| Compound | Symmetry | measured | Method | Result |
|---|---|---|---|---|
| tetragonal AlGe2Sb | #122 | - | r2SCAN+rVV10 | density 4.67 g/cm³; energy above competing phases 149 meV/atom; cohesive energy 3.64 eV/atom |
| chalcopyrite magnesium silicon arsenide | - | - | r2SCAN meta-GGA | density 3.59 g/cm³; energy above competing phases -21 meV/atom; cohesive energy 3.45 eV/atom |
| orthorhombic Li2SiS3 | #36 | density = 1.97 g/cm³ (equilibrium orthorhombic, calculated from lattice parameters) | r2SCAN+rVV10 | density 1.98 g/cm³; energy above competing phases -14 meV/atom; cohesive energy 4.09 eV/atom |
| monoclinic Sc3AsTe2 | #12 | - | DFT (PBEsol) | density 5.62 g/cm³; energy above competing phases 41 meV/atom; states at Fermi level 0.55 per eV per atom |
| monoclinic V3Ti5Li4O16 | #8 | - | r2SCAN+U | density 3.95 g/cm³; energy above competing phases 16 meV/atom |
| monoclinic In2Se5 | #12 | - | rev-vdW-DF2 | density 5.44 g/cm³; energy above competing phases 34 meV/atom |
| hexagonal Rh6LaSiAs3 | #187 | - | r2SCAN meta-GGA | density 9.78 g/cm³; energy above competing phases -22 meV/atom; cohesive energy 5.39 eV/atom; states at Fermi level 0.48 per eV per atom |
| LiUO3 | R3c | - | r2SCAN+U | density 7.60 g/cm³; energy above competing phases -34 meV/atom |
| tetragonal CaGeN | #129 | - | r2SCAN meta-GGA | density 4.42 g/cm³; energy above competing phases 33 meV/atom; cohesive energy 4.36 eV/atom; states at Fermi level 0.17 per eV per atom |
| fluorite-type Sn2Pt | - | - | r2SCAN meta-GGA | density 10.56 g/cm³; energy above competing phases -12 meV/atom; cohesive energy 4.51 eV/atom; states at Fermi level 0.30 per eV per atom |
| orthorhombic SnCaSr | #62 | - | r2SCAN meta-GGA | density 3.90 g/cm³; energy above competing phases -36 meV/atom; cohesive energy 3.18 eV/atom |
| orthorhombic BeSiN2 | Pna21 | density = 3.24 g/cm³ (298 K, X-ray) | r2SCAN meta-GGA | density 3.24 g/cm³; energy above competing phases -145 meV/atom; cohesive energy 5.90 eV/atom |
| tetragonal Cu2BaO4 | #88 | - | r2SCAN+U | density 5.85 g/cm³; energy above competing phases 47 meV/atom |
| rhombohedral Sn2CdAs2 | #166 | - | r2SCAN+rVV10 | density 6.85 g/cm³; cohesive energy 2.98 eV/atom; states at Fermi level 0.26 per eV per atom |
| tetragonal Mo2TaO6 | #136 | - | r2SCAN meta-GGA | density 7.50 g/cm³; energy above competing phases 56 meV/atom; cohesive energy 6.41 eV/atom |
| hexagonal Ga2Mg3Sr | #191 | - | vdW-DF-cx | density 3.44 g/cm³; energy above competing phases 78 meV/atom; states at Fermi level 0.43 per eV per atom |